{"formula": "an O vacancy near the interface of amorphous SiO2 on amorphous InGaZnO4", "case": "0.7 Å into the amorphous InGaZnO4 from interface 2", "xc": "TASK", "remark": "one site in one model; one charge is only metastable; the glass itself may hold the carrier; the same calculation in HSE06 missed its lab check", "transition level above valence band of amorphous InGaZnO4 (0/-1) [eV]": 3.19}